Calculated properties

Crystal	Space group	System	Theory	Result	lab value
InSc₃N₄	P4/mmm	+1.5% uniaxial strain along [001], other dimensions held	HSEsol	calculated smallest direct gap 1.319 eV	-
Hg6S5Te	P3m1	-	LC-ωPBE	calculated smallest direct gap 3.719 eV	-
TlRbCs₂Cl₄	I4/mmm	-1% uniaxial strain along [001]	DFT-HSE06	calculated smallest direct gap 4.977 eV; energy relative to the unstrained cell 0.390 meV/atom; uniaxial stress, positive in tension -0.323 GPa	-
Cd₆S₃Se₂Te	R3m	-	PBE0-1/3	calculated smallest direct gap 1.889 eV	-
Ge₂STe	Cm	-1% biaxial strain in the (001) plane	DFT-HSE06	calculated smallest direct gap 1.045 eV; energy relative to the unstrained cell 0.857 meV/atom; mean in-plane stress, positive in tension -0.543 GPa	-
Zn₂CdSe₃	P3m1	-	DFT (LDA)	calculated smallest direct gap 0.665 eV	-
BaMg₂SbBi	P3m1	-	DD-RSH-CAM	calculated smallest direct gap 1.498 eV	-
magnesium selenide (MgSe)	R3m	-	mTASK	calculated smallest direct gap 5.779 eV	MgSe (zinc blende, F-43m): band gap = 4.05 eV (300 K)
Pb₂CaSrO₆	Pmc2₁	on the lattice of SrCaTi2O6	DFT-HSE06	calculated smallest direct gap 2.767 eV	-
ZnCd₃Te₄	P4̄m2	-	DFT-HSE06	calculated smallest direct gap 1.638 eV	-
SnZnSe2	R3m	-	DFT-HSE06	calculated smallest direct gap 1.005 eV; hole mass (harmonic mean over directions) 0.319 m_e	-
Tl₃Ca₃SeS₂Cl₃	Cm	+2% uniaxial strain along [100]	DD-r²SCANH	calculated smallest direct gap 4.254 eV	-